{"formula": "Gd3 O7 Re1", "sg": "Cmcm", "xc": "r²SCAN", "energy above hull [meV/atom]": 30, "cohesive energy [eV/atom]": 6.71, "density [g/cm³]": 8.79, "formation energy with spin-orbit coupling [eV/atom]": -3.113}
{"formula": "Ga1 Rh1 Ru1 V1", "sg": "P4mm", "xc": "r²SCAN", "mean Bader charge (V) [e]": 1.19, "mean Bader charge (Ru) [e]": -0.83, "mean Bader charge (Rh) [e]": -0.88, "mean Bader charge (Ga) [e]": 0.52}